DFT results

Compound  Symmetry  System  Functional  Mean outward shift of the defect site's first shell of neighbours [Å]  Largest shift of a host atom [Å]
CuPt$_{2}$Y  P4/mmm, tetragonal  neutral $\mathrm{V_{Pt}}$, supercell size: 32 atoms  r2SCAN  0.005  0.113